Computed values

formula & symmetry & method & remark & energy of formation [eV/atom] \\
\hline
In3GaAs3Bi & R3m, rhombohedral & SG4 & - & -0.08 \\
PbZn3S2Te2 & R3m, rhombohedral & optB86b-vdW & doubtful: it includes the strain energy of another functional's geometry & -0.48 \\
TiTa2NbC4 & Pmm2, orthorhombic & MACE-MPA-0 (machine-learned potential) & - & -0.72 \\
Ag2NiAl3 & P4/mmm, tetragonal & optB88-vdW & - & -0.22 \\
Pt2IrZn & Cmmm, orthorhombic & r²SCAN & - & -0.27 \\
KBiS2 & P-3m1, trigonal & PET-MAD-S 1.6+D3(BJ) (machine-learned potential) & - & -1.01 \\
Al2BP3 & I-4m2, tetragonal & PET-OMAD-S (machine-learned potential) & - & -0.32 \\
SrGeP2 & I-42d, tetragonal & LDA & doubtful: it includes the strain energy of another functional's geometry & -0.57 \\